We ran r2SCAN on GaAl3SbPAs2 (space group No. 38) and found that its atomic volume is 23.7 Å3/atom. We ran HSE06 on a cesium dopant on a rubidium site in RbPO2H2 (space group No. 62) (dopant: Cs, 25%) and found that its calculated width of the largest electronic gap close to EF is 6.639 eV and its calculated highest occupied to lowest unoccupied eigenvalue gap is 6.639 eV. We ran PET-OMat-S (machine-learned potential) on Ca5LaN4 (space group No. 12) and found that its incompressibility is 42 GPa. We ran PBEsol on a chromium dopant on a zirconium site in Zr2Si (dizirconium silicide) (space group No. 140) (dopant: Cr, 6.25%) and found that its DOS within ~0.4 eV of EF is 0.597 states/eV per atom, its spin polarisation in the vicinity of the Fermi level is 2.60 %, its net spin magnetisation per cell is 0.403 Bohr magnetons and its largest on-site spin moment is 1.037 Bohr magnetons. We ran HISS+SOC on YAlN2(1 0 0) (space group No. 33) (11.9-Å-thick slab) and found that its calculated Eg (direct) is 2.653 eV. We ran r2SCAN on ZnSi34C35 (space group No. 146) and found that its length of lattice vector a is 8.154 angstrom and its lattice parameter c is 37.94 angstrom. We ran PBEsol on Fe2Pt2Ni7 (space group No. 12) and found that its atomic volume is 11.5 Å3/atom. We ran HISS+SOC on a sheet of TiGeTe4 (space group No. 36) (layer number N = 1) and found that its VBM depth below vacuum is 5.00 eV. When Mn6GeSn (space group Pm-3) is calculated with r2SCAN+rVV10, the atomic volume is 15.7 Å3/atom. When a palladium dopant on a gold site (site 2 of 2) in Ca5Au4In (space group No. 123) (on 1 of 16 sublattice sites) is calculated with r2SCAN, the energy of substitution is 0.35 eV. We ran r2SCAN on a neutral gold vacancy (10-fold site) in MgAu5Bi (space group No. 123) (28-atom supercell) and found that its average outward relaxation of the first-neighbor shell around the defect is -0.068 angstrom and its displacement d_max of the most displaced host atom is 0.176 angstrom. When the (110) surface of KO (space group Cmce) (9.6 Å film) is calculated with PBEsol, the VBM depth below vacuum is 2.33 eV. When WMo2Si6(0 1 0) (space group No. 69) (7.8-Å-thick slab) is calculated with SG4 (remark: doubtful: it includes the strain energy of another functional's geometry), the γ_surf is 2.79 J/m^2. When an aluminum dopant on a boron site in MoB3 (molybdenum triboride) (space group No. 166) (on 1 of 24 sublattice sites) is calculated with LDA (remark: doubtful: it includes the strain energy of another functional's geometry), the energy of substitution is 3.29 eV. When Co (cobalt metal) (space group No. 225) is calculated with PBEsol+DMFT, the largest long-lived d-shell local moment in the paramagnetic state is 0.735 Bohr magnetons and the highest instantaneous on-site magnetic moment of the d electrons is 1.613 Bohr magnetons. When YSc2CuAl3Ge2(1 1 0) (space group No. 38) (7.6-Å-thick slab) is calculated with r2SCAN, the γ_surf is 1.68 J/m^2. When a tin dopant on an aluminum site in Y3AlO (space group No. 166) (on 1 of 7 sublattice sites) is calculated with r2SCAN, the length of lattice vector a is 6.682 angstrom, the lattice parameter c is 8.182 angstrom, the ⟨d⟩ from the doped site to its 12 NNs is 3.364 angstrom and the relative change in volume per atom is 0.320 %. We ran PET-OMat-S (machine-learned potential) on a neutral cobalt vacancy (site 2 of 2) in IrCo6Ni (space group No. 187) (supercell size: 24 atoms, reference: pure elements) and found that its defect formation enthalpy ΔHf is 1.73 eV. When W2SiC (space group No. 25) is calculated with r2SCAN, the atomic volume is 13.1 Å3/atom. When neutral antisite tin on the silver sublattice in MgAgSn (space group No. 216) (24-atom supercell) is calculated with PBEsol, the DOS within ~0.4 eV of EF is 0.309 states/eV per atom. We ran LDA on CsInBr3 (space group No. 2) and found that its atomic volume is 38.6 Å3/atom. When a neutral niobium vacancy (4-fold site) in Nb2W2S7Te (space group No. 1) (24-atom supercell) is calculated with rVV10, the DOS within ~0.4 eV of EF is 0.417 states/eV per atom. We ran r2SCAN on neutral antisite aluminum on the niobium sublattice in Nb2Cr3Al (space group No. 166) (24-atom supercell) and found that its DOS within ~0.4 eV of EF is 0.713 states/eV per atom. When Li3AgPb4Te4F4 (space group No. 121) is calculated with PET-MAD-S 1.6 (machine-learned potential), the atomic volume is 22.3 Å3/atom.